When the (110) surface of Y2PdGa (P4/mmm) (7.4 Å film) is calculated with HSE06, the WF is 3.37 eV. We ran PBEsol on Sc3BiTe2 (I4/mmm) and found that its cell volume per atom is 25.0 Å³ per atom.